DFT results

hybrid DFT (HSE06) gives a (101̄0) slab of Ti₂ZnN MAX phase (film 7.8 angstroms in thickness) a work function φ of 3.90 eV. DFT (r2SCAN) gives a (100) slab of Zr₂PdAl₂ in P4/mbm (film 12.9 angstroms in thickness) a work function φ of 3.45 eV. DFT (LDA) predicts that ScZn₂Ga₂ in I4/mmm (remark: doubtful: it includes the strain energy of another functional's geometry) has a formation energy from the elements of -0.37 eV/atom. rVV10 gives a sheet of In2SSeTe in Cm (3 layers) a mean nearest-neighbour (NN) spacing of 2.723 Å, a vertical height h between the lowest and highest atoms of 26.06 Å and an average spacing between adjacent layers of 9.700 Å. MACE-MPA-0 (machine-learned potential) gives In₃Al₂B₃P₈ in P222 a speed of sound (shear waves, polycrystal) of 3.049 km s⁻¹ and a θD from elastic constants of 381.4 K. r2SCAN+rVV10 predicts that the Mn_W defect (next to 6 Mo and 2 W) in W₅Mo₇ in C2/m (1-in-15 replacement) (remark: doubtful) has a total spin moment ms of the cell of 2.864 μB. HSEsol gives a (100) slab of LaAg₃Al in I4mm (film 4.3 angstroms in thickness) a calculated band gap of 0.00 eV. PET-OMat-S (machine-learned potential) gives the neutral Al_Si defect in La₃PdAl₃Si₂ in P31m (relative to the pure elements, supercell of 27 atoms) a ΔEf of 0.68 eV. DFT (r2SCAN) gives HfTi₃O₈ in Cm an a-axis lattice constant of 10.55 Å, a b-axis lattice constant of 3.844 Å and a unit-cell parameter c of 7.649 Å. r2SCAN+SOC predicts that the W_Nb defect (site 4 of 4) in ZrTaNb₄N₆ in P3m1 (1-in-16 replacement) has a N(E) within ~0.4 eV of EF of 0.234 states/eV per atom. DFT (r2SCAN) predicts that the S_O defect (site 2 of 2) in 9R-BaRuO₃ in R3̄m (1-in-18 replacement) has a substitutional energy of 2.42 eV. HSEsol predicts that a (110) slab of chalcopyrite ZnGeN₂ (film 6.4 angstroms in thickness) has an ionization potential (IP) of 6.57 eV. DFT (PBEsol) predicts that a (101) slab of LaPd₄Sn₂ in I4/mcm (film 5.8 angstroms in thickness) has a N(E) within ~0.2 eV of EF of 0.687 states/eV per atom. DFT (PBEsol) gives a (112̄0) slab of CsCrSe₂ in R3̄m (film 7.7 angstroms in thickness) a CBM depth below vacuum of 2.88 eV. AM05 predicts that MgSc2B6 in P6/mmm (remark: doubtful: it includes the strain energy of another functional's geometry) has a formation energy from the elements of -0.62 eV/atom. DFT (PBEsol) predicts that the K_Na defect in NaBH₃ in P1̄ (1-in-12 replacement) has a substitutional energy of -0.15 eV. PBEsol+SOC gives the Ag_Ti defect in CsCl-type TiCo (with 25% silver) a N(E) within ~0.4 eV of EF of 0.862 states/eV per atom, a total spin moment ms of the cell of 0.003 μB and a largest local magnetic moment (spin contribution) of 0.002 μB. DFT (r2SCAN) gives Hf substituting for Pb in pyrite-type PbO2 in Pa-3 (1 in 8) (remark: doubtful) a substitutional energy of -8.00 eV. SG4 predicts that the Au_Cu defect (next to 2 Al, 8 Cu and 2 Ni) in NiCu₆Al in P4/mmm (1-in-24 replacement) has a N(E) within ~0.4 eV of EF of 0.384 states/eV per atom. PBEsol+DMFT predicts that the (100) surface of Ni6SiS2 in I4mm (3.5 Å film) has a max. long-lived d moment (PM state) of 0.479 μB, a largest instantaneous d-shell magnetic moment of 1.029 μB and a quasiparticle mass renormalization of 1.823. DFT (PBEsol) gives Mg2Y3 in P4/mmm a compression modulus of 42 GPa. SG4 predicts that the Mo_Ti defect (14-fold site) in Ti₁₀Sn₇ in P3̄1m (1-in-20 replacement) has a substitutional energy of 0.73 eV. r2SCAN+rVV10 predicts that the neutral v_Te defect (site 2 of 2) in Y₈SiBi₃Te₄ in R3̄m (relative to the pure elements, supercell of 32 atoms) has a ΔEf of 4.26 eV. DFT (PBEsol) predicts that a thin (100)-oriented layer of IrO₂ (approximately 9 Å thick, with Se on the outermost O sites) has a work function φ of 4.99 eV. MACE-MPA-0 (machine-learned potential) predicts that Ti₄Ag₃AuZn₈ in I4/mmm has a V/N of 16.2 Å3/atom. DFT (PBEsol) predicts that the neutral Rh_Mg defect in MgFeRhPt in F4̄3m (relative to the pure elements, supercell of 32 atoms) has a ΔEf of 1.53 eV. DFT (r2SCAN) predicts that Zn substituting for Fe (site 2 of 4) in Y3TiFe8 in Cm (1 in 24) (remark: doubtful) has a substitutional energy of -0.19 eV. DFT (LDA) gives Sn₃Ge₅ in P4̄3m a N(E) within ~0.4 eV of EF of 0.063 states/eV per atom. HISS predicts that the (10-11) surface of Eu2O2S in P-3m1 (11.9 Å film) has a magnetization M of 2.40 μ_B/atom. r2SCAN+rVV10 predicts that a (001) slab of Mg₅Pd₆Sn in P2/m (film 6.6 angstroms in thickness) has a surface energy σ of 1.43 J m-2. DFT (r2SCAN) gives a neutral Sn-on-Si antisite (site 5 of 7) in Si7Ge4Sn3 in Cm (42-atom cell, from the pure elements) a ΔEf of 0.34 eV. DFT (r2SCAN) gives a neutral Hf vacancy in HfTiSi2O8 in C222 (48-atom cell, from the pure elements) a ΔEf of 15.55 eV.